- CaPtAl (100) surface in No. 62, 10.6 Å slab: GGA-PBEsol calculated bandgap 0.00 eV
- Mo3GeSi5 in Imm2, (010) surface, 14.4 Å film: HSE06 hybrid DFT work function 4.73 eV
- Pm2O3 in P-3m1, neutral Pm interstitial, 30-atom cell, O-rich: HSE06 hybrid DFT (remark: doubtful: it includes the strain energy of another functional's geometry) formation enthalpy 14.28 eV
- Mg2Cd4S3Se3 in No. 10, point defect As(Se) (next to 2 Cd and 4 Mg), sublattice concentration 1/6: GGA-PBEsol substitutional energy 2.13 eV
- La2ZnCrO6 in No. 148, point defect Va(La)^{0}, 40-atom supercell, referenced to the pure elements: GGA-PBEsol formation enthalpy 8.15 eV
- Ni3In in No. 194, point defect Pt(In), sublattice concentration 1/6: GGA-PBEsol lattice constant a 5.218 angstrom, c lattice constant 4.181 angstrom, doped-site bond distance d_avg, averaged over the 12 nearest neighbours 2.567 angstrom, change in average atomic volume -1.399 %
- Pt3Zn2 (110) surface in No. 123, 6.0 Å slab: HSE06 hybrid DFT work function 5.00 eV
- V2Se3 in P-1, (110) surface, 8.0 Å film: r2SCAN meta-GGA (remark: not the ground state; doubtful) highest spin magnetic moment among all atomic sites 2.271 μB